{"compound": "monoclinic HfO₂", "system": "In at the Hf position paired with a H interstitial defect (In_Hf–Hᵢ), spin state with total moment 1 μB for defect charge +1 and 0 μB for defect charge 0", "method": "DD-r2SCAN", "remark": "such barriers missed their lab check, and real ones can be far lower", "height of the crossing point above the initial-state minimum in the configuration coordinate diagram, electron capture at q = +1 [eV]": 2.39}